Calculated properties

[LDA] orthorhombic Zn4SSe2Te (space group Pmm2, orthorhombic), [100]–[010] shear strain: +3.6%: calculated band-gap energy = 1.02 eV
[PET-MAD-S 1.6 (machine-learned potential)] orthorhombic InAlPAs (space group Pmm2, orthorhombic): lowest optical-branch frequency at the BZ center (negative for an imaginary mode) = 51.13 1/cm
[MACE-MPA-0 (machine-learned potential)] rhombohedral LiSc2TaO6 (space group R3, rhombohedral): lowest optical-branch frequency at the BZ center (negative for an imaginary mode) = 133.0 1/cm
[LDA] trigonal Ti4S5Te3 (space group P3m1, trigonal), uniaxial [11-20] strain of -1.2%: near-Fermi-level density of states (DOS, window half-width ≈ 0.4 eV) = 0.524 states/eV per atom, strain energy = 0.686 meV per atom, uniaxial stress (tension positive) = -0.850 GPa